DFT results

Calculations on AlClI$_2$* → AlClI* + I* on the Al-terminated Ni$_2$Al$_3$(10-11) surface with r2SCAN+rVV10//rev-vdW-DF2 (remark: the same calculation in rev-vdW-DF2 missed its lab check) yield a forward barrier E$_a$,fwd, referenced to the adsorbed reactant of 0.31 eV and an E$_{TS}$ relative to the gas-phase reactant of -2.63 eV. With RPBE//rev-vdW-DF2, we obtain for the surface reaction CH$_3$CH$_2$OH* → CH$_3$CH$_2$O* + H* over Ru(0001) in the presence of 2.5 adsorbed acac groups per nm² (1.59 nm² cell, acac: acetylacetonate) (remark: the barrier may be too high, as the path starts above the reactants' lowest state; the reactant is unbound in this method, so this means little) a forward barrier E$_a$,fwd, referenced to the adsorbed reactant of 0.66 eV. With HISS, we obtain for Cl on O's site in amorphous In-Ga oxide (In:Ga = 1:1) (at an O site originally bonded to Ga at 1.85 Å, Ga at 1.88 Å, Ga at 2.04 Å) (remark: a learned potential made the glass; not checked against measurements; one site in one model) a Fermi level, counted upwards from the conduction band minimum, at which the ion takes two electrons and parts into a neutral O vacancy and a distant ion (charge +1) of 0.26 eV. With r2SCAN+rVV10, we obtain for Si$_{0.5}$Ge$_{0.5}$(100)-p(2×2) buckled dimers + 8.2 Cl/nm² (adsorbed on the bare surface) (1.23 nm² cell) (remark: a rebuilt layer, which a real surface needn't reach; one random arrangement of the alloy; this method missed its lab check on level shifts) a change in the vacuum level from the unmodified surface, with potentials aligned deep in the slab of 0.43 eV. Calculations on a nearest-neighbor Hf$_\text{In}$–W$_\text{In}$ pair in InGaZnO$_4$ in #10 (with its cations ordered, on the In site with 6 O neighbours at a mean 2.19 Å and the In site with 6 O neighbours at a mean 2.19 Å, net spin 1 μB at charge +3 and 2 μB at charge +2, in a metastable form at charge +3) with DD-r2SCAN (remark: the pair isn't bound at some charges) yield a configuration-coordinate difference ΔQ between the q = +3 and q = +2 equilibrium geometries of 2.19 amu^½ Å and a largest atomic displacement between the +3 and +2 charge states of 0.11 Å. With HSE06 ΔSCF, we obtain for a Hf atom (bonded to 5 O at 1.97 to 2.16 Å; 2.1 Å from the defect's centre; 3.2 Å into the amorphous HfO2 from the SiO2/HfO2 interface nearest the channel's upper face) at an O vacancy (charge 0; 2.9 Å into the amorphous HfO2 from the SiO2/HfO2 interface nearest the channel's upper face) in a stack of HfO$_2$/SiO$_2$/(110) Si heterostructure (remark: atoms' shifts narrowly missed their lab check; one small model of the interface; a final state kept from drawing electrons into an empty level; the frozen core made Hf's shifts 21% too large in test molecules) a hafnium 4f binding energy minus its average over the interior of the amorphous HfO$_2$ lacking the defect of -0.59 eV. Calculations on the etch step (*O)SiF3 + HCl(g) → *OH + SiClF3(g) (HCl breaking the last Si-O back bond; once the site has reacted with 2 HF) on amorphous SiO$_2$ surface bearing 1.4 free OH groups per square nanometer (at the Si that starts bonded to F at 1.56, F at 1.57, F at 1.58 and O at 1.59 Å, whose 1.59 Å bond breaks, 1.45 nm² cell) with HSE06-D3(BJ)//r2SCAN+rVV10 (remark: one patch of a glass that a learned potential made; one site of one small amorphous model; the surface is metastable, as it has a lower form) yield a calculated HOMO–LUMO gap of the thin slab before the step, including surface states of 7.06 eV, an energy of the highest occupied state of the initial slab, referenced to vacuum of -9.25 eV, an E$_{LUMO}$ (slab, before reaction, vs. vacuum) of -2.19 eV, a calculated E$_{LUMO}$ − E$_{HOMO}$ of the reacted thin slab (surface states counted, any gas product removed) of 7.10 eV, a highest occupied energy level of the slab relative to vacuum after the reaction step and removal of any gaseous product of -9.24 eV and a lowest unoccupied orbital energy ε$_{LUMO}$ of the slab relative to E$_{vac}$ (post-step, any volatile product removed) of -2.14 eV. With r2SCAN+rVV10, we obtain for an isolated Au adatom at the A step of stepped Ag(111) (square microfacet) (remark: this method missed its lab check on metal adatoms) an adatom binding energy at the foot of the step, relative to the free atom (negative if bound) of -3.748 eV. Calculations on tantalum at the coincidence-lattice interface between Rh(111) and the N-terminated (000-1) face of wurtzite-structure AlN (one solute atom per 0.75 nm², matched at 4:3 surface cells, rotated by 30°, AlN strained by -0.1% and -0.1%) with DFT-r2SCAN (remark: not checked against measurements; an idealized interface, with no sites tried inside the AlN) yield a segregation energy at the most stable site, relative to a substitutional site in bulk Rh (negative = favorable segregation) of -0.69 eV. Calculations on the etch step HF(g) → F (on 1 Al) + H (on 1 O), with the surface's O-Al and O-Al parted (HF splitting its H-F bond, starting over Al and O) on Al$_2$O$_3$ (amorphous, F coverage 7.2 nm⁻²) (1.11 nm² cell) with r2SCAN+rVV10 (remark: one patch of a glass that a learned potential made; the surface is metastable, as it has a lower form) yield an energy of the highest occupied state of the initial slab, referenced to vacuum of -8.39 eV, an E$_{LUMO}$ (slab, before reaction, vs. vacuum) of -3.91 eV and a dipole change Δμ per cell along the outward surface normal (TS minus starting surface) of -0.03 e Å. Calculations on a Pt$_\text{Zn}$ center in ordered ZnSe$_{0.25}$S$_{0.75}$ in #215 (an ordered alloy) with DD-RSH-CAM (remark: a further charge may be stable) yield a lowest value of q among the stable charge states of -2 e. With DFT-r2SCAN, we obtain for a Ga atom (bonded to 5 O; 3.66 Å from the defect) at an O vacancy holding two H (charge +2; as one H on metal and a hydroxyl; the missing O was bonded to 3 Ga; nearest metals Ga at 1.8 Å, Ga at 2.0 Å, Ga at 2.2 Å, Ga at 3.1 Å and Zn at 3.6 Å) in amorphous GaZnO_x (Ga/Zn = 5/1) (remark: such values missed their lab check; a learned potential made the glass) a ⁷¹Ga QCC (C_Q) of -18.6 MHz and an EFG tensor asymmetry of 0.56.